Calculated properties

According to r²SCAN, the C_{Si}-N_{C} complex in 4H-silicon carbide (4H polytype, charge +1, Cs symmetry, atom: the defect's C, with 3 C as neighbours) has a largest principal self-force constant with all other atoms frozen of 30.3 eV/Å², an intermediate principal value of the onsite force-constant tensor Φ_ii (all other atoms clamped) of 29.9 eV/Å² and a lowest eigenvalue of the single-atom Hessian (all other atoms frozen) of 18.5 eV/Å².
According to RPBE//rev-vdW-DF2, Mo3Al(110) (Pm-3n, no. 223) (outer planes as cut: Mo2/Mo2/Mo2/Al2 at depths of 0.0/0.9/1.8/2.6 Å) (remark: not checked against measurements) has a workfunction of 3.74 eV.